DFT results

the Mg₅Ni(101) surface (#123) (film thickness 9.0 Å) was studied in HSE06, where its work function equals 3.30 eV.
Within HSE06, the (10-10) surface of CoAg2Cu3 (P-3m1) (4.6 Å film) (remark: doubtful) is found to have a work function of 4.35 eV.